{"formula": "defect chalcopyrite ZnGa2Te4", "sg": "I-4", "xc": "LDA", "harmonic mean of the directional hole effective masses [mₑ]": 0.184}
{"formula": "PbO", "case": "two-dimensional structure, biaxial in-plane strain ε = +0.5%", "xc": "GLLB-SC", "harmonic mean of the directional hole effective masses [mₑ]": 1.881}